Computed values

clean anatase TiO2(101) surface, reacted SiH2I2 (split into H2ISi (on O and Ti) and I (on Ti)), coverage 0.86 × 10¹⁴ cm⁻² by r2SCAN on r2SCAN+rVV10 geometries (remark: other products may be lower) => shift of the vacuum level by the adsorbate (relative to the adsorbate-free surface) 0.18 eV
bare β-Ga2O3(010), reacted BCl3 (split into BCl2 (on Ga and O) and Cl (on Ga)), coverage 0.73 per nm² by r2SCAN on r2SCAN+rVV10 geometries (remark: the surface is metastable, as it has a lower form; other products may be lower) => shift of the vacuum level by the adsorbate (relative to the adsorbate-free surface) 0.15 eV
zinc-blende ZnS(110) at one H2S per top Zn, of which 1/3 have split into SH and H, adsorbed product of the step S-H* + TiCl4 → S-TiCl3* + HCl, coverage 0.82 × 10¹⁴ cm⁻² by r2SCAN on r2SCAN+rVV10 geometries (remark: the surface is metastable, as it has a lower form; the product may have lower forms) => shift of the vacuum level by the adsorbate (relative to the adsorbate-free surface) 0.59 eV
clean MgO(100) slab, intact adsorbed BF3, coverage 0.71 × 10¹⁴ cm⁻² by r2SCAN on r2SCAN+rVV10 geometries => shift of the vacuum level by the adsorbate (relative to the adsorbate-free surface) 0.71 eV